HSE06 predicts that Mo_Hf point defect in suspended monolayer 1T-HfS2 (remark: such values missed their lab check) has a (1+/0) level relative to the valence band maximum of 0.34 eV, a donor ionization energy (1+/0) of 1.85 eV, an absolute (+1/0) transition level (vacuum level = 0) of -6.72 eV, an acceptor ionization energy (0/1-) of 0.98 eV, a (0/1-) level's depth below the conduction band minimum of 1.20 eV and an absolute (0/-1) transition level (vacuum level = 0) of -6.07 eV.